DFT results

(001) La₇Ta₃W₄O₃₀ surface (#2) by DFT-r2SCAN → surface energy per unit area 0.53 J/m2